Calculated properties

Task: estimate the r2SCAN meta-GGA result for Sc4RhAu2Zn in R-3m.
Answer: volume 18.5 Å³/atom